Simulation summary

r2SCAN+U+rVV10 run on FeHBr4 (space group Cc) finished: energy above hull = 76 meV/atom, density = 3.62 g/cm³
r2SCAN+rVV10 run on matlockite-type CeOBr finished: electron density of states mass = 1.2 m_e, effective density of conduction states at 300 K = 3.4e+19 per cm³, distance to the next conduction band of its spin = 0.07 eV, distance to the conduction bottom of the other spin = 0.53 eV, hole mass = 17 m_e, hole density of states mass = 8.3 m_e